Computed values

| crystal | symmetry | case | functional | result |
|---|---|---|---|---|
| HfZr3O8 | Pmm2, No. 25 | uniaxially strained by -0.75% along [100] | DFT (PBEsol) | maximum distance from Hf to its first-shell neighbors 2.065 Å; avg. transverse strain εT 0.257 % |
| Nb7HfC2N6 | Pmm2, No. 25 | pressurized to 15 GPa | DFT (PBE) | maximum distance from Hf to its first-shell neighbors 2.224 Å; ΔV/V0 -4.506 % |
| Ti2VHfO8 | Cmm2, No. 35 | -1% (100) biaxial strain | DFT (PBEsol) | maximum distance from Hf to its first-shell neighbors 2.064 Å; strain perpendicular to the (100) plane 0.438 % |
| Ti3HfO8 | C2/m, No. 12 | +1% (100) biaxial strain | DFT (PBEsol) | maximum distance from Hf to its first-shell neighbors 2.075 Å; strain perpendicular to the (100) plane -1.331 % |